* In₂Ga₂NAs₃ (space group P3m1, No. 156): LDA ΔE_f -0.01 eV per atom